Simulation summary

r2SCAN predicts that a random solid solution of (In0.25Rh0.75)2O3 (R-3c, No. 167) has a V/N of 11.1 Å³/atom. r2SCAN predicts that a (101)-oriented surface of orthorhombic Zn2Ho (Imma, No. 74) (terminated by 2 Zn, with Ho beneath) has an outward relaxation of surface Zn atoms relative to the slab center of -0.03 angstrom. r2SCAN predicts that the (11-20) surface of La3CoGaS7 (P63) (ending in half a plane of S over half a plane of Co2Ga2S2, half a plane of S, La, 2 S, S, LaS, La, La, LaS, S, 2 S, La and 2 S) has a site-projected magnetic moment of the outermost Co atoms of 2.21 μB. r2SCAN with HSE06 band edges gives a native F interstitial (F_i) in cubic ScF3 an unpaired-electron count n_unp at a net charge of +1 of 0.00, an unpaired-electron count n_unp at a net charge of 0 of 1 and an unpaired-electron count n_unp at a net charge of -1 of 0.00. r2SCAN gives a (100)-oriented surface of zinc-blende GaP (terminated by half a plane of Ga, with P beneath) a surface energy of 1.26 J m-2. Experiment gives it a surface energy of 2.6 J/m² (single crystal, (100) face, indentation bend fracture). HSE06 predicts that the (301) surface of olivine-type CaYGaO4 (Pnma) (ending in O over O and Ga, from the bulk band edges) has an ionization energy of 7.38 eV. r2SCAN with HSE06 band edges predicts that N on S's site in chalcopyrite AgAlS2 (I-42d) (remark: further charges may be stable) has a (0/1−) level relative to the valence band maximum of 0.95 eV and a (0/1−) level's depth below the conduction band minimum of 2.20 eV. HSE06 gives a random solid solution of Ba0.25Sr0.75Cu2O2 (I41/amd, No. 141) a computed energy gap including spin-orbit interaction of 3.01 eV.